Calculations on clean, flat face-centered cubic Cu(310) surface (smallest surface unit cell) with LAK + Boltzmann transport (remark: the same calculation in r2SCAN missed its lab check) yield a diffuseness 1 - p of electron scattering (share of drift momentum lost, 0 if specular) of 0.499, an added resistivity times thickness per surface of a thick film (averaged over current directions) of 6.16 μΩ cm nm, an added resistivity times thickness per surface of a thick film (current along [001]) of 6.35 μΩ cm nm, an added resistivity times thickness per surface of a thick film (current along [1-30]) of 5.98 μΩ cm nm, a diffuseness 1 - p of electron scattering (share of drift momentum lost, 0 if specular) (before relaxation) of 0.505 and an added resistivity times thickness per surface of a thick film (if it were fully diffuse) of 12.36 μΩ cm nm.
Calculations on bcc W(110) roughened by 0.25 monolayer of its own atoms on random lattice sites (2-sample average, 114 Å² lateral cell) with PBEsol + Boltzmann transport (remark: the same calculation in r2SCAN missed its lab check) yield a diffuseness 1 - p of electron scattering (share of drift momentum lost, 0 if specular) of 0.706, an added resistivity times thickness per surface of a thick film (averaged over current directions) of 9.48 μΩ cm nm, an added resistivity times thickness per surface of a thick film (current along [001]) of 11.56 μΩ cm nm and an added resistivity times thickness per surface of a thick film (current along [1-10]) of 7.40 μΩ cm nm.
With PBEsol + Boltzmann transport, we obtain for hcp Ru(0001) with one adsorbed N atom per cell (101 Å² surface cell) (remark: the same calculation in r2SCAN missed its lab check) a diffuseness 1 - p of electron scattering (share of drift momentum lost, 0 if specular) of 0.444, an added resistivity times thickness per surface of a thick film of 3.19 μΩ cm nm, a diffuse-scattering cross-section per defect of 41.5 Å² and a rise in resistivity times thickness over the clean surface's, scaled to one defect per nm² of 2.98 μΩ cm nm.